formula, space group, system, theory, remark, result, experimental value
Ti2ZrVGe2, P-4m2, -1% biaxial strain in the (001) plane, PET-OMat-S (machine-learned potential), -, volume 16.7 Å3/atom, -
L12 MnNi3, Pm-3m, +0.8% biaxial strain in the (001) plane, TM, -, net magnetization 1.29 μB per atom, unstrained Ni0.75Mn0.25 (Pm-3m): saturation moment per atom 1.02 μB (atomically ordered)
In₄AlPSb₄, #119, -, r²SCAN, -, a-axis length 4.488 Å; unit cell dimension c 31.73 Å; density ρ 5.217 g/cm3; average nearest-neighbor distance 2.719 Å, -
ferroelectric LiTaO₃, -, +3% uniaxial strain along [0001], r²SCAN, -, minimum optical phonon frequency ω_min at the Γ point (imaginary modes negative) 146.0 1/cm; mean κ_lat (T = 300 K) 6.075 W m-1 K-1; in-plane (⊥ c) lattice thermal conductivity at 300 K 5.322 W m-1 K-1; orientation-averaged phonon thermal conductivity at 300 K for isotopically pure material 6.084 W m-1 K-1, unstrained LiTaO3 (R3c): thermal conductivity 4.2 W/(m K) (single crystal)
TiCoAl₅, #123, -, DFT-LDA, -, DOS within ~0.2 eV of E_F 0.390 states/eV per atom, -
Mn5Ga, Cmmm, -, PET-OMat-S (machine-learned potential), -, incompressibility 83 GPa, -
Rb₂MgGeTe₄, #121, -1.6% biaxial strain in the (100) plane, r²SCAN, -, unit cell dimension c 7.122 Å; density ρ 4.601 g/cm3; average nearest-neighbor distance 2.876 Å; distance from magnesium to the closest atom in its first coordination shell 2.820 Å; longest Mg bond length in the first coordination shell 2.820 Å; strain component in the direction normal to (100) 1.026 %, -
YTiAl, P4/nmm, -, GGA-PBEsol, -, basal-plane ρλ 17.14 10⁻¹⁶ Ω m²; ρλ along the c-axis 18.01 10⁻¹⁶ Ω m²; Voigt-Reuss-Hill Poisson ratio ν_VRH 0.339, -
In₃B₂As₅, #119, -, HSE, doubtful, calculated E_g 0.40 eV, -
Al₂Se₃, #167, on the lattice of Cr2Se3, HSE, -, calculated smallest valence-to-conduction band gap at the same k-point 2.541 eV, "unstrained Al2Se3 (wurtzite, P63mc): band gap 3.1 eV (298 K)"
PtNiAl2, I-4m2, -, GGA-PBEsol, -, enthalpy of formation -0.78 eV per atom, -
Mg₄InGaSb₂N₈, #6, -, GGA-PBEsol, doubtful, low-frequency dielectric constant 10.2, -